crystal & symmetry & system & method & remark & result \\
\hline
triclinic magnesium pyrovanadate & - & magnesium interstitial & r²SCAN with HSE06 band edges & further charges may be stable & (2+/+) level relative to the valence band maximum 2.72 eV; (2+/+) level's depth below the conduction band minimum 1.60 eV; (+/0) level relative to the valence band maximum 3.45 eV; (+/0) level's depth below the conduction band minimum 0.87 eV \\
rock-salt magnesium oxide & - & migration of the Cl$_{\mathrm{O}}$–V$_{\mathrm{O}}$ pair, q = +3 & r2SCAN & this method missed its lab check & barrier to long-range migration in 3D 2.17 eV \\
monoclinic zirconia & P2$_{1}$/c & niobium at the zirconium position next to magnesium at the zirconium position & r2SCAN & - & (-/2-) level relative to the valence band maximum 3.65 eV; (2-/3-) level relative to the valence band maximum 4.10 eV \\
HgTe & P3221 & Te on Hg's site & HSE06 & - & (0/2-) level relative to the valence band maximum 0.73 eV; (0/2-) level's depth below the conduction band minimum 0.22 eV \\